{"compound": "(10-11) ThSc2Co9 surface", "space_group": "R-3m", "method": "DFT-r2SCAN", "surface energy σ [J/m²]": 1.87}
{"compound": "(110) Fe4Ni5Zn surface", "space_group": "Pmmm", "method": "DFT-r2SCAN", "surface energy σ [J/m²]": 2.11}